Computed values

compound  space group  system  functional  remark  result
greenockite (cadmium monosulfide)  -  substitutional chlorine impurity at the sulfur site (ClS)  r2SCAN+rVV10 with HSE06 band edges  this method missed its lab check  highest stable charge 1 e; lowest stable charge 0.00 e
beta-gallium sesquioxide  -  substitutional strontium impurity at the gallium site (SrGa), Wyckoff position 4i, 6-fold coordinated by O, average bond length 2.00 Å  DD-RSH-CAM  a lower state may be missing; the carriers may be the host's own; a charge may not be stable; a further charge may be stable; this method missed its lab check  highest stable charge 1 e
ordered Ge0.25Si0.75  P-4m2, #115  substitutional hydrogen impurity at the germanium site (HGe), atomically ordered alloy  r2SCAN with HSE06 band edges  a further charge may be stable; this method missed its lab check  highest stable charge 0.00 e; lowest stable charge -1 e
h-boron nitride  P6_3/mmc, #194  substitutional carbon impurity at the nitrogen site (CN)  r2SCAN+rVV10 with HSE06 band edges  a further charge may be stable; this method missed its lab check  highest stable charge 0.00 e; lowest stable charge -1 e
ordered Hf0.5Zr0.5O2  P-1, #2  substitutional magnesium impurity at the zirconium site (MgZr), atomically ordered alloy  DD-RSH-CAM  a further charge may be stable  highest stable charge 2 e; lowest stable charge -2 e
ordered In0.125Al0.875N  Cm, #8  substitutional boron impurity at the indium site (BIn), atomically ordered alloy  DD-RSH-CAM  a further charge may be stable  highest stable charge 2 e; lowest stable charge 0.00 e
orthorhombic germanium(II) selenide  -  substitutional ruthenium impurity at the germanium site (RuGe)  HSE06 hybrid DFT  a further charge may be stable  highest stable charge 0.00 e
wurtzite GaN  P63mc  Sn on Ga's site  r2SCAN with HSE06 band edges  this method missed its lab check  highest stable charge 1 e; lowest stable charge 0.00 e
3C-carborundum  F-43m, #216  substitutional germanium impurity at the carbon site (GeC)  HSE06 hybrid DFT  a charge may not be stable  highest stable charge 2 e
tetragonal perovskite barium metatitanate  -  aluminum at an interstitial site (Al_i)  r2SCAN with HSE06 band edges  the perfect host is probably unstable at 0 K; a lower state may be missing; a further charge may be stable  highest stable charge 3 e; lowest stable charge 0.00 e
wurtzite AlN  P63mc  C on N's site  HSE06 hybrid DFT  a further charge may be stable; a charge may not be stable; not checked against measurements  highest stable charge 5 e
YAG (Y3Al5O12)  Ia-3d  Sb on Al's site, on the 16a site with 6 O neighbours at a mean 1.92 Å  HSE06 hybrid DFT  a further charge may be stable  highest stable charge 2 e; lowest stable charge 0.00 e
cubic SrTiO3  Pm-3m  Sb on Ti's site  HSE06 hybrid DFT  this method missed its lab check  highest stable charge 1 e; lowest stable charge 0.00 e
B-ditantalum pentoxide  -  substitutional zinc impurity at the tantalum site (ZnTa)  DD-RSH-CAM  the carriers may be the host's own; a charge may not be stable; a further charge may be stable  highest stable charge 3 e
W-substitutional Sb in freestanding ML 2H-WSe2  -  -  HSE06 hybrid DFT  -  highest stable charge 1 e; lowest stable charge -1 e
low quartz (silicon(IV) oxide)  -  substitutional hafnium impurity at the silicon site (HfSi)  r2SCAN with HSE06 band edges  -  highest stable charge 1 e